Simulation summary

When N on O's site next to Ti on Zr's site in monoclinic ZrO2 (P21/c) (charge +2, spin 1/2, on the O site with 3 Zr at a mean 2.09 Å, about C1 symmetry, nucleus: Zr with 7 O at 2.02 to 2.29 Å, 3.07 Å from the atom with the most spin) is calculated with r2SCAN on HSE06 geometries (remark: not checked against measurements; the sign means little, as η is near 1), the quadrupole coupling eQVzz/h of ⁹¹Zr is 28.0 MHz.